Simulation summary

Q: What does GGA-PBE give for a (001) film of Co2Ni2Cu (about 12 Å thick (on the ordered crystal's own axes), with Ru for the outermost Co)?
A: The work function Φ is 5.0 eV.

Task: estimate the GGA-PBEsol result for a (110)-oriented Heusler NbNi₂Al surface (t_film = 6.3 Å).
Answer: work function Φ 4.4 eV